[rev-vdW-DF2] IrCl3 adsorbed on Ir(111) precovered with 4.8 C2H5 per nm², 1.03 nm² cell: shortest Ir(adsorbate)–Ir(surface) bond length = 2.59 Å, minimum adsorbate–surface Cl–Ir distance = 2.37 Å, longest Ir–Cl bond in the adsorbed species = 2.32 Å